First-principles data

1. Mn4AlSnC2 [P-6m2], (11-20) surface, 5.9 Å film: HISS (remark: not the ground state; doubtful: it includes the strain energy of another functional's geometry) surface energy 1.24 J/m²
2. MgNi2In [P6_3/mmc, hexagonal], (10-10) slab, 3.7 Å film: DFT-PBEsol surface energy 1.75 J/m²
3. TiCo3Al2 [Cmmm, orthorhombic], (010) slab, 6.1 Å film: DFT-PBEsol surface energy 2.37 J/m²
4. beta-silver gallium oxide, (010) slab, 14.2 Å film: PBEsol+D3(BJ) (remark: doubtful: it includes the strain energy of another functional's geometry) surface energy 1.36 J/m²
5. AuAg6Zn2 [C2/m, monoclinic], (110) slab, 11.4 Å film: DFT (LDA) (remark: doubtful: it includes the strain energy of another functional's geometry) surface energy 1.56 J/m²
6. CaZn2Sb2 [P-3m1, trigonal], (10-11) slab, 10.2 Å film: DFT (LDA) (remark: doubtful: it includes the strain energy of another functional's geometry) surface energy 0.43 J/m²
7. L10 VRh, (110) slab, 9.5 Å film: SevenNet-0 (machine-learned potential) surface energy 2.43 J/m²
8. GaBi2 [I4/mmm, tetragonal], (110) slab, 13.2 Å film: DFT-r2SCAN surface energy 0.31 J/m²
9. Ni2AuAgSn4 [C2/m, monoclinic], (010) slab, 6.1 Å film: BEEF-vdW (remark: doubtful: it includes the strain energy of another functional's geometry) surface energy 0.85 J/m²
10. palladium (Pd), (311) slab, 5.8 Å film: DFT-HSE06 (remark: doubtful: it includes the strain energy of another functional's geometry) surface energy 1.55 J/m² [experiment: Pd (fcc, Fm-3m): mean surface energy 2.1 J/m²]
11. Ni2InTe [Pbcm], (010) surface, 10.2 Å film: DFT-PBEsol surface energy 0.94 J/m²
12. ZrNbO4 [I4_1md, tetragonal], (110) slab, 9.6 Å film: DFT-PBEsol surface energy 0.97 J/m²
13. Ca4ZnAl [P4/mmm, tetragonal], (110) slab, 13.0 Å film: DFT-r2SCAN surface energy 0.63 J/m²
14. Al5AsSb4 [Imm2], (100) surface, 6.4 Å film: DFT-HSE06 surface energy 0.68 J/m²
15. YZrP2 [R-3m, rhombohedral], (10-10) slab, 11.0 Å film: DFT-HSE06 (remark: doubtful: it includes the strain energy of another functional's geometry) surface energy 1.99 J/m²
16. Ba2AgSi [R3m, rhombohedral], (11-20) slab, 6.8 Å film: HSEsol (remark: doubtful: it includes the strain energy of another functional's geometry) surface energy 0.58 J/m²
17. Au4CuGa2 [Pbam], (010) surface, 12.0 Å film: DFT-HSE06 (remark: doubtful: it includes the strain energy of another functional's geometry) surface energy 1.06 J/m²
18. ZrNbSb [Pnma, orthorhombic], (100) slab, 14.7 Å film: HSEsol (remark: doubtful: it includes the strain energy of another functional's geometry) surface energy 2.43 J/m²
19. indium(I) selenide (In2Se) [C2/m, monoclinic], (100) slab, 9.1 Å film: DFT-HSE06 (remark: doubtful: it includes the strain energy of another functional's geometry) surface energy 0.26 J/m²
20. FePt5 [P4/mmm], (101) surface, 8.0 Å film: DFT-HSE06 (remark: doubtful: it includes the strain energy of another functional's geometry) surface energy 1.92 J/m²
21. Hf2Nb2C3 [C2/m, monoclinic], (001) slab, 16.0 Å film: DFT-PBEsol surface energy 2.54 J/m²
22. ZrSb [Cmcm], (010) surface, 5.2 Å film: HISS (remark: doubtful: it includes the strain energy of another functional's geometry) surface energy 0.99 J/m²
23. quaternary Heusler CrFeCoGe, (110) slab, 8.0 Å film: DFT-PBEsol (remark: doubtful) surface energy 2.15 J/m²
24. ZrWSi [Pnma, orthorhombic], (001) slab, 8.2 Å film: DFT-PBEsol surface energy 2.73 J/m²
25. Sc3Pd2In3 [P-62m, hexagonal], (10-10) slab, 12.8 Å film: DFT-HSE06 (remark: doubtful: it includes the strain energy of another functional's geometry) surface energy 1.53 J/m²
26. Cs5CuSb2 [R-3m, rhombohedral], (11-20) slab, 9.5 Å film: DFT-r2SCAN surface energy 0.28 J/m²
27. HfVAu4 [P4/mmm, tetragonal], (110) slab, 4.9 Å film: DFT-PBEsol surface energy 1.28 J/m²
28. inverse Heusler Fe2CoSi, (110) slab, 5.9 Å film: DFT-HSE06 (remark: doubtful: it includes the strain energy of another functional's geometry) surface energy 1.62 J/m²
29. Ti3In [Pm-3m, cubic], (111) slab, 7.1 Å film: vdW-DF3-opt2 (remark: doubtful: it includes the strain energy of another functional's geometry) surface energy 1.91 J/m²
30. Nb5In [P4/mmm], (110) surface, 7.2 Å film: r²SCAN+rVV10 (remark: doubtful: it includes the strain energy of another functional's geometry) surface energy 2.35 J/m²
31. Ti6WO12 [R-3, rhombohedral], (10-11) slab, 11.3 Å film: DFT-HSE06 (remark: doubtful: it includes the strain energy of another functional's geometry) surface energy 0.85 J/m²
32. InSnSb [P6_3mc, hexagonal], (11-20) slab, 4.2 Å film: PET-MAD-S 1.6 (machine-learned potential) surface energy 0.35 J/m²